First-principles data

- NaMgAsO4 [I-4]: DFT (PBEsol) (remark: doubtful) reciprocal of the direction-averaged inverse hole effective mass 7.685 m₀